Simulation summary

Task: estimate the r²SCAN+SOC result for BRh6Sc2(111) surface [Fm-3m] (film thickness 4.6 Å).
Answer: E_vac − EF 4.65 eV

Task: estimate the LDA result for the Va(As)⁰ defect in a sheet of arsenic telluride (As2Te3) (35-site supercell).
Answer: E_vac − EF 5.24 eV

Task: estimate the WC result for AlPd2(100) surface [Pnma] (film thickness 10.8 Å).
Answer: E_vac − EF 4.22 eV

Task: estimate the PBEsol result for the (100) surface of BaSrRu2O6 [I-42m] (8.3 Å film) (remark: doubtful).
Answer: E_vac − EF 4.41 eV

Task: estimate the r2SCAN result for a (100) film of La3GeN (about 10 Å thick (on the ordered crystal's own axes), with Gd for the outermost La).
Answer: E_vac − EF 2.50 eV

Task: estimate the rMS-RPBEl result for the (001) surface of Ta4Nb [I4/m] (11.5 Å film).
Answer: E_vac − EF 3.53 eV

Task: estimate the optB86b-vdW result for Si2V3(100) surface [P4/mbm] (film thickness 12.6 Å).
Answer: E_vac − EF 4.63 eV

Q: What does PBEsol give for CoTi3(100) surface [Imm2] (film thickness 4.3 Å)?
A: The E_vac − EF is 3.67 eV.

Task: estimate the r2SCAN result for CHf2Ni(110) surface [Cmcm] (film thickness 6.5 Å).
Answer: E_vac − EF 3.26 eV

Task: estimate the HSE06 result for Mo2TaTi2(0001) surface [R-3m] (film thickness 13.9 Å).
Answer: E_vac − EF 3.51 eV

Task: estimate the LDA result for the (001) surface of β-SbO2 [C2/c] (3.9 Å film) (remark: doubtful).
Answer: E_vac − EF 6.13 eV

Task: estimate the r2SCAN result for Cu3IrRh3(0001) surface [P6_3/m] (film thickness 8.6 Å).
Answer: E_vac − EF 5.09 eV

Q: What does TASK give for Au2Pd5Te(100) surface [I4/mmm] (film thickness 10.2 Å)?
A: The E_vac − EF is 4.43 eV.

Task: estimate the PBEsol result for AlNbRu2(110) surface [P4/mmm] (film thickness 6.5 Å).
Answer: E_vac − EF 4.74 eV

Task: estimate the PBEsol result for AlMo(110) surface [Fd-3m] (film thickness 4.4 Å).
Answer: E_vac − EF 4.62 eV

Task: estimate the PBEsol result for Ag2BPd6(111) surface [Fm-3m] (film thickness 9.3 Å).
Answer: E_vac − EF 4.99 eV